DFT results

HSEsol run on Co5 Mo1 Pt1 Ti1 in Pmm2 finished: V/N = 11.4 Å³ per atom